DFT results

At the r2SCAN+rVV10 level, C12H13BrO3 (P21) shows a ΔE(VB1–VB2) of 0.00 eV.
According to r2SCAN+U+rVV10, Cl8CoTl6 (R-3m, rhombohedral) has a Co-site V_zz of 7.50 ×10²¹ V/m², a cobalt electric field gradient (EFG) asymmetry parameter of 0.00, a magnitude of the Co quadrupole coupling constant of 76.2 MHz and a highest Co NQR frequency of 16.3 MHz.